At the HSE06, on the structure from r²SCAN+rVV10 level, Pd$_{2}$BaS$_{4}$ in P2$_{1}$/m shows a high-frequency dielectric constant (HSE06) of 7.83.
At the r²SCAN+rVV10 level, Ga$_{3}$LaCaS$_{7}$(11-1) in P2$_{1}$ shows a surface formation energy of 0.6 J m⁻².
According to r²SCAN, Sn$_{3}$CdLi$_{2}$S$_{8}$ in R-3m (NSP calculation) has a bulk modulus B of 50 GPa.
At the Boltzmann equation in the hybrid HSE06 level, Ca2ScTaO6 in P2_1/c shows a relative coherence contribution to the lattice thermal conductivity at 300 K (BTE, HSE06) of 12.03 %, a ratio of maximum to minimum directional lattice thermal conductivity at 300 K from the Boltzmann transport equation with HSE06 of 1.13, a lowest directional lattice thermal conductivity at 300 K from the Boltzmann transport equation with HSE06 of 4.54 W/(m·K), a mode-averaged phonon linewidth normalized by frequency at 300 K with the HSE06 hybrid functional of 2.3 % and a mean phonon thermal conductivity at 300 K from Boltzmann transport with the HSE06 hybrid functional of 4.89 W/(m·K).
According to r²SCAN, Mg2Ir2Ge in Immm has a V/N of 17 Å³/atom.
According to GGA-PBEsol, Mg2TiIn4 in Cmmm has an enthalpy of formation of -0.1 eV/atom.
At the r²SCAN with independent particles and r²SCANh's gap, at 589 nm level, TiHf$_{3}$Pb$_{4}$O$_{12}$ in Pm (gap: own, wavelength: 589, thickness: 500) shows a refractive index at 589 nm (for photon energies below the direct gap) of 2.39 and a refractive-index anisotropy Δn at 589 nm (when below the direct energy gap) of 0.044.
According to DD-r²SCANH with spin-orbit coupling, Na3SbO4 in P2/c has a smallest vertical gap relative to the band gap E$_{g}$, both from DD-r2SCANH of 0.03 eV.